Calculated properties

NiSi2 in Fm-3m, Sc migration by the vacancy mechanism, starting from Sc on Ni's site and a vacancy of Ni, whose lowest pair has Sc moved to Si's site, rich limits set by the pure elements or spontaneous vacancies, ignoring other compounds | optB86b-vdW on r2SCAN geometries (remark: the same calculation in r2SCAN missed its lab check; an upper bound; diffusion in real samples may be far faster) | Q with thermal equilibrium vacancies (Ni-rich limit): 3.48 eV | Q with thermal equilibrium vacancies (Si-rich limit): 2.50 eV
Ta$_2$AlC in P6$_3$/mmc, vacancy-mediated Mo diffusion, occupying the Al lattice site, associated with a missing Al atom | optB86b-vdW on r2SCAN geometries (remark: the same calculation in r2SCAN missed its lab check; diffusion in real samples may be far faster) | diffusion activation energy at the equilibrium vacancy concentration, bulk Al reference: 4.22 eV
ScAl in Pm$\bar{3}$m, vacancy-mediated Pd diffusion, substitutional on the Sc site, paired with a Sc vacancy, chemical potentials limited by the elemental phases or spontaneous vacancy formation, competing compounds neglected | DFT (r2SCAN) (remark: this method missed its lab check; the whole cell distorts, so it may depend on the cell's size; may not be converged with the cell's size; an upper bound; diffusion in real samples may be far faster) | Q with thermal equilibrium vacancies (Sc-rich limit): 2.77 eV | Q with thermal equilibrium vacancies (Al-rich limit): 1.79 eV
iridium monosilicide in Pnma, vacancy-mediated Ni diffusion, Si sublattice, paired with V_Si, lattice parameters b < a < c, rich limits at the elemental references or the onset of spontaneous vacancy formation, other compounds not considered | PBEsol on r2SCAN geometries (remark: the same calculation in r2SCAN missed its lab check; an upper bound; diffusion in real samples may be far faster) | Q with thermal equilibrium vacancies (Ir-rich limit): 2.54 eV | Q with thermal equilibrium vacancies (Si-rich limit): 3.99 eV
tungsten in Im$\bar{3}$m, vacancy-mediated Ca diffusion, occupying the W lattice site, associated with a missing W atom | RPBE on r2SCAN geometries (remark: the same calculation in r2SCAN missed its lab check on differences between solutes) | Q with thermal equilibrium vacancies: 4.52 eV | extrinsic diffusion activation energy (fixed vacancy concentration): 1.28 eV
Mo3Si in Pm-3n, Al migration by the vacancy mechanism, on Mo's site, paired with a vacancy of Mo, rich limits set by the pure elements or spontaneous vacancies, ignoring other compounds | optB86b-vdW on r2SCAN geometries (remark: the same calculation in r2SCAN missed its lab check; an upper bound; diffusion in real samples may be far faster) | Q with thermal equilibrium vacancies (Mo-rich limit): 4.13 eV | Q with thermal equilibrium vacancies (Si-rich limit): 3.72 eV
Ru$_2$Al$_3$ in I4/mmm, vacancy-mediated vanadium diffusion, substitutional on the Ru site, paired with a Ru vacancy, chemical potentials limited by the elemental phases or spontaneous vacancy formation, competing compounds neglected | DFT (r2SCAN) (remark: this method missed its lab check; an upper bound; diffusion in real samples may be far faster) | Q with thermal equilibrium vacancies (Ru-rich limit): 5.61 eV | Q with thermal equilibrium vacancies (Al-rich limit): 3.70 eV
niobium mononitride in P$\bar{6}$m2, vacancy-mediated Hf diffusion, substitutional on the Nb site, paired with a Nb vacancy, chemical potentials limited by the elemental phases or spontaneous vacancy formation, competing compounds neglected | DFT (r2SCAN) (remark: this method missed its lab check; diffusion in real samples may be far faster) | Q with thermal equilibrium vacancies (Nb-rich limit): 6.43 eV | Q with thermal equilibrium vacancies (N-rich limit): 3.78 eV
Ti2N in P42/mnm, Ca migration by the vacancy mechanism, on Ti's site, paired with a vacancy of Ti, rich limits set by the pure elements or spontaneous vacancies, ignoring other compounds | PBEsol on r2SCAN geometries (remark: the same calculation in r2SCAN missed its lab check; diffusion in real samples may be far faster) | Q with thermal equilibrium vacancies (Ti-rich limit): 6.16 eV | Q with thermal equilibrium vacancies (N-rich limit): 3.95 eV
molybdenum monocarbide in P$\bar{6}$m2, vacancy-mediated Cd diffusion, substitutional on the Mo site, paired with a Mo vacancy, chemical potentials limited by the elemental phases or spontaneous vacancy formation, competing compounds neglected | RPBE on r2SCAN geometries (remark: the same calculation in r2SCAN missed its lab check; diffusion in real samples may be far faster) | Q with thermal equilibrium vacancies (Mo-rich limit): 8.27 eV | Q with thermal equilibrium vacancies (C-rich limit): 7.91 eV
dimolybdenum carbide in Pbcn, vacancy-mediated Pd diffusion, replacing molybdenum, paired with a molybdenum vacancy, axes a < c < b, rich limits from the pure elements or spontaneous vacancy formation, competing compounds not considered | PBEsol on r2SCAN geometries (remark: the same calculation in r2SCAN missed its lab check; diffusion in real samples may be far faster) | Q with thermal equilibrium vacancies (Mo-rich limit): 5.45 eV | Q with thermal equilibrium vacancies (C-rich limit): 5.14 eV
rhodium silicide in Pnma, vacancy-mediated Zn diffusion, Si sublattice, paired with V_Si, lattice parameters b < a < c, rich limits at the elemental references or the onset of spontaneous vacancy formation, other compounds not considered | RPBE on r2SCAN geometries (remark: the same calculation in r2SCAN missed its lab check; diffusion in real samples may be far faster) | Q with thermal equilibrium vacancies (Rh-rich limit): 1.80 eV | Q with thermal equilibrium vacancies (Si-rich limit): 3.38 eV
gold in Fm$\bar{3}$m, vacancy-mediated Os diffusion, occupying the Au lattice site, associated with a missing Au atom | optB86b-vdW on r2SCAN geometries (remark: the same calculation in r2SCAN missed its lab check on differences between solutes; a moment differs between the k-meshes) | Q with thermal equilibrium vacancies: 2.23 eV | extrinsic diffusion activation energy (fixed vacancy concentration): 1.62 eV
VN in P-6m2, Be migration by the vacancy mechanism, on N's site, paired with a vacancy of N, rich limits set by the pure elements or spontaneous vacancies, ignoring other compounds | DFT (r2SCAN) (remark: this method missed its lab check; a structure wasn't relaxed in its final electronic state; diffusion in real samples may be far faster) | Q with thermal equilibrium vacancies (V-rich limit): 3.17 eV | Q with thermal equilibrium vacancies (N-rich limit): 5.87 eV
rhodium aluminide in Pm$\bar{3}$m, vacancy-mediated Os diffusion, solute Os substituted for Al plus an Al vacancy as the starting pair, whose minimum-energy configuration has Os on the Rh site, rich conditions bounded by the pure elements or by vacancies forming spontaneously, ignoring competing phases | optB86b-vdW on r2SCAN geometries (remark: the same calculation in r2SCAN missed its lab check; an upper bound; diffusion in real samples may be far faster) | Q with thermal equilibrium vacancies (Rh-rich limit): 1.75 eV | Q with thermal equilibrium vacancies (Al-rich limit): 3.49 eV
OsAl in Pm$\bar{3}$m, vacancy-mediated Be diffusion, substitutional on the Os site, paired with an Os vacancy, chemical potentials limited by the elemental phases or spontaneous vacancy formation, competing compounds neglected | DFT (r2SCAN) (remark: this method missed its lab check; an upper bound; diffusion in real samples may be far faster) | Q with thermal equilibrium vacancies (Os-rich limit): 4.08 eV | Q with thermal equilibrium vacancies (Al-rich limit): 3.19 eV